compound  symmetry  theory  result
HgSeCl  P-1  r²SCAN+rVV10  hull distance 61 meV/atom; atomization energy per atom 2.08 eV per atom; density 6.48 g/cc; spin-orbit-corrected formation energy per atom -0.493 eV per atom
Zn2Rh4CoGe  P4/mmm  r²SCAN  V/N 13 Å^3/atom
In2LaRbCl6  R3  r²SCAN+rVV10 shifted to the HSE06 gap  zero-frequency electronic refractive index 1.86; high-frequency dielectric constant ε∞ 3.46; index of refraction at 589 nm 1.92; Δn(λ → ∞) 0.007; birefringence at 589 nm 0.006; Abbe number (νd) 21
Bi2OS2  Ibam  r²SCAN+rVV10  m*_DOS,h 1.0 m0; VB effective density of states at room temperature 2.6e+19 cm⁻³; energy spacing of the two uppermost valence bands 0.29 eV